DFT results

formula  space group  case  method  remark  result
InAl4Sb2As3  I-4m2  -  optB86b-vdW  -  E_f -0.27 eV atom⁻¹
CuAuS  Cmcm, #63  -  MACE-MPA-0 (machine-learned potential)  -  Debye temperature from elastic constants 184.8 K
NiCoAs  P4/nmm, #129  -  MACE-MPA-0 (machine-learned potential)  -  V/N 12.5 Å³ per atom
Ag2Al  I4/mmm  -  DFT-LDA  -  V/N 15.5 Å³ per atom
Ge6H14O5  C2, #5  at a pressure of 3 GPa  rVV10  -  hole effective mass m_h* harmonically averaged over directions 1.576 m₀
V2MgO5  Cmcm, #63  at a pressure of 9 GPa  r2SCAN meta-GGA  -  average electron effective mass 2.46 m₀
HfTi5  Amm2, #38  with the lattice vectors of Ti5Ta  DFT-LDA  -  N(E) within ~0.2 eV of E_F 1.178 states/eV per atom
AlGa7Te3Se5  P3m1, #156  -  HSE06+D3  -  cell parameter a 3.880 angstrom; c 33.41 angstrom; density 4.928 g/cm^3; mean nearest-neighbour (NN) spacing 2.497 angstrom; shortest Se nearest-neighbour distance 2.479 angstrom; longest Se bond length in the first coordination shell 2.500 angstrom
stannite-type CdCu2GeTe4  -  +1% [001] uniaxial strain  r2SCAN meta-GGA  -  average lateral strain -0.360 %
ZnBaNaSb  F-43m, #216  with the lattice vectors of NaBaHgSb  HSE06 hybrid DFT  -  calculated smallest valence-to-conduction band gap at the same k-point 1.192 eV; shear modulus (VRH average) 10.56 GPa; Young's modulus (Voigt–Reuss–Hill average) 27.31 GPa; C11 40.42 GPa; C12 12.79 GPa; C44 8.81 GPa
NiFeTa3  Cmme, #67  -  r2SCAN meta-GGA  -  V/N 15.3 Å³ per atom
WMn2Zn  P4/mmm  -  r2SCAN-L  -  calculated bandgap energy 0.00 eV
Tl2HCl  P4/mmm  -  rVV10  -  lowest optical phonon frequency at Γ (imaginary shown as negative) -409.7 cm-1
Al4In2As5Sb  P3m1, #156  -  HSE06 hybrid DFT  -  cell parameter a 4.171 angstrom; c 20.46 angstrom; density 4.493 g/cm^3; mean nearest-neighbour (NN) spacing 2.505 angstrom; shortest Al nearest-neighbour distance 2.447 angstrom; longest Al bond length in the first coordination shell 2.604 angstrom
IrHfSr2O6  C2/m, #12  at a pressure of 10 GPa  r2SCAN meta-GGA  -  N(E) within ~0.2 eV of E_F 0.335 states/eV per atom; spin polarisation near the Fermi level -88.98 %; highest spin moment of any atom 0.621 μ_B
C2H12B2N2  P2_1/c, #14  -  rVV10  -  hole effective mass m_h* harmonically averaged over directions 1.988 m₀
Al2CoDy  Cmcm, #63  -  PET-OMat-S (machine-learned potential)  -  V/N 17.6 Å³ per atom
Cu2UP2  P-3m1, #164  +1.5% equibiaxial strain in (10-10)  DFT (PBEsol)  doubtful  magnetic moment per atom 0.40 μB per atom
W3Ti2Ta3  Immm, #71  -  HSE06 hybrid DFT  -  V/N 16.9 Å³ per atom
KNa2YCl6  R3  +3% biaxial strain in the (0001) plane  MN12-SX  -  calculated smallest valence-to-conduction band gap at the same k-point 5.958 eV
AlGaSTeSe  P1, #1  -  DFT (PBEsol)  -  strong-absorption onset (α = 10 μm⁻¹) 2.397 eV; spectral reflectance at 589 nm 30.51 %; optical constant n at 589 nm 3.464; absorption index k at 589 nm 0.106; optical constant n at 193 nm 1.643; absorption index k at 193 nm 2.300
HoLiRb2F6  Fm-3m, #225  -  HSE06 hybrid DFT  -  highest spin moment of any atom 3.927 μ_B
Au15AgSn4  P4/mmm  on the lattice of Pd15AgSn4  DFT-LDA  -  N(E) within ~0.4 eV of E_F 0.301 states/eV per atom
AlCuNi2  P4/mmm, #123  -  HSE06 hybrid DFT  -  N(E) within ~0.2 eV of E_F 0.165 states/eV per atom; average Fermi velocity 7.375 10⁵ m/s
Mn4CaBaAs4  Pm, #6  +1% equibiaxial strain in (001)  DFT (PBEsol)  -  longest Ca bond length in the first coordination shell 3.233 angstrom; strain along the (001) plane normal -0.613 %
CoSbS3  C2/m, #12  -  r2SCAN+rVV10  -  density 4.614 g/cm^3; mean nearest-neighbour (NN) spacing 2.315 angstrom; cell parameter a 6.145 angstrom; cell length b 10.57 angstrom; c 6.428 angstrom; ∠(a, c) of the conventional cell 107.3 deg
barium metasilicate  R-3m, #166  +1.5% equibiaxial strain in (0001)  r2SCAN meta-GGA  doubtful: two programs disagree under PBEsol  strain energy E_s 5.336 meV/atom
LuCoC2  P4/nmm  -  r2SCAN meta-GGA  -  incompressibility 208 GPa
RhRb3H6  Fm-3m, #225  -  HSEsol  -  calculated bandgap energy 4.57 eV
TiGeO4  I4_1/amd, #141  -  r2SCAN meta-GGA  -  calculated bandgap energy 3.10 eV
InB6N4As3  Imm2  -2.4% biaxial strain in the (010) plane  r2SCAN meta-GGA  -  longest In bond length in the first coordination shell 2.109 angstrom; strain along the (010) plane normal 1.182 %
Na4KCl5  Immm, #71  -  r2SCAN meta-GGA  -  incompressibility 25 GPa